Calculated properties

Ca3YO4 (space group Pm-3m) by DFT (r2SCAN) -> net magnetic moment μ 0.00 Bohr magnetons per atom
chalcopyrite BeGeP2 by DFT (r2SCAN) -> net magnetic moment μ 0.00 Bohr magnetons per atom
BaBiKO6Sn (space group F-43m, #216) by DFT (r2SCAN) -> net magnetic moment μ 0.00 Bohr magnetons per atom
Cr6Hf4MnO32V (space group Cm, #8) by r2SCAN+rVV10 -> net magnetic moment μ 0.00 Bohr magnetons per atom
Ni-Cu-Zn-Sn compound NiCuZnSn (space group F-43m, #216) by DFT (r2SCAN) -> net magnetic moment μ 0.00 Bohr magnetons per atom
zinc gold scandium oxide Zn2AuScO4 (space group P-3m1, #164) by DFT (r2SCAN) -> net magnetic moment μ 0.00 Bohr magnetons per atom
scandium cobalt nickel silicide Sc4CoNi4Si (space group P4/m, #83) by DFT (r2SCAN) -> net magnetic moment μ 0.07 Bohr magnetons per atom
tantalum tungsten oxide Ta2W2O11 (space group C2, #5) by r2SCAN+rVV10 -> net magnetic moment μ 0.00 Bohr magnetons per atom
Sc2WO6 (space group P42/mnm) by r2SCAN+U -> net magnetic moment μ 0.00 Bohr magnetons per atom
MgHfSe3 (space group R-3) by r2SCAN+rVV10 -> net magnetic moment μ 0.00 Bohr magnetons per atom
BHfO21V5Zn5 (space group P1, #1) by r2SCANh -> net magnetic moment μ 0.00 Bohr magnetons per atom
AlPS (space group Pnma, #62) by DFT (r2SCAN) -> net magnetic moment μ 0.00 Bohr magnetons per atom
KC3ON4H (space group C2/c, #15) by DFT (r2SCAN) -> net magnetic moment μ 0.00 Bohr magnetons per atom
AlCCr2 MAX phase (space group P63/mmc, #194) by DFT (r2SCAN) -> net magnetic moment μ 0.00 Bohr magnetons per atom
hexagonal MoTe2 by DFT (r2SCAN) -> net magnetic moment μ 0.00 Bohr magnetons per atom
sodium scandium nitride NaSc6N2 (space group P-3m1, #164) by DFT (r2SCAN) (remark: the magnetic order is undecided) -> net magnetic moment μ 0.16 Bohr magnetons per atom
Ca3Al2As4 (space group Pnnm) by r2SCAN+rVV10 -> net magnetic moment μ 0.00 Bohr magnetons per atom
strontium tantalum oxide SrTa2O6 (space group P4/m, #83) by hybrid DFT (HSE06) -> net magnetic moment μ 0.00 Bohr magnetons per atom
Er-Tm-Au compound ErTmAu2 (space group P21/m, #11) by DFT (r2SCAN) (remark: 4f moments left out) -> net magnetic moment μ 0.00 Bohr magnetons per atom
Mg2S2Br3 (space group P-1) by DFT (r2SCAN) -> net magnetic moment μ 0.00 Bohr magnetons per atom
potassium hafnium nitride KHf2N3 (space group I4/mmm, #139) by DFT-PBEsol -> net magnetic moment μ 0.00 Bohr magnetons per atom
indium aluminum phosphide In3AlP4 (space group P-43m, #215) by r2SCAN+rVV10 -> net magnetic moment μ 0.00 Bohr magnetons per atom
Ag31IO32S8Te8 (space group P1, #1) by r2SCANh -> net magnetic moment μ 0.00 Bohr magnetons per atom
mercury indium oxide HgIn15O24 (space group P-1, #2) by DFT (r2SCAN) (remark: the magnetic order is undecided) -> net magnetic moment μ 0.03 Bohr magnetons per atom